1. Co (Fm-3m), -2% uniaxial strain along [001]: EAM (force field) strain energy per atom 2.127 meV per atom, longitudinal stress in uniaxial tension (+) or compression (−) -2.864 GPa
2. B2In3N4P (I-4m2): DFT-PBEsol lowest optical phonon frequency at Γ (imaginary shown as negative) -342.6 1/cm
3. C6Nb2Si3W (P3m1): DFT-HSE06 density of states N(E) averaged over approximately EF ± 0.4 eV 0.276 states/eV per atom
4. Ba10N4S3Se (P1): TM directional harmonic mean hole mass ⟨1/mh*⟩⁻¹ 3.233 mₑ